Calculated properties

| Formula | System | Functional | Maximum Cl-Hf-F angle [deg] |
|---|---|---|---|
| gaseous HfFCl3⁺ | doublet, cation of: trichlorofluorohafnium | ωB97X-D3(BJ) | 117 |